Calculated properties

When the band of the Si-O stretch of OH bonded to Si (mixed with the motion of the slab's own bonds; one mode per cell) at the reacting site after the step O-H* + (O)2Hf(C5H5)(NMe2)* → (O)3Hf(C5H5)* + HNMe2 (earlier: HfCp(NMe2)3 binds at O-H and loses NMe2 as HNMe2, then the grafted group loses NMe2 as HNMe2 to another O-H) on amorphous SiO2 with 4.1 OH per nm² (1.5 nm² cell) is calculated with DFT-PBEsol (remark: not checked against measurements; one small patch, and a learned potential made the glass; the product may have lower forms), the infrared intensity per cell for polarization perpendicular to the surface is 0.2 km/mol.
When the band of the O-H stretch of OH bonded to Ga (one mode per cell) at the reacting site after the step O-SiH2(NEt2)* + H2O → O-SiH2(OH)* + HNEt2 (earlier: SiH2(NEt2)2 binds at O-H and loses NEt2 as HNEt2) on a-InGaZnO4 terminated by OH at an areal density of 6.9 nm⁻² (in-plane cell area of 1.2 nm²) is calculated with rev-vdW-DF2 (remark: not checked against measurements; one small patch, and a learned potential made the glass; the product may have lower forms), the infrared intensity per cell for polarization perpendicular to the surface is 0.0 km/mol.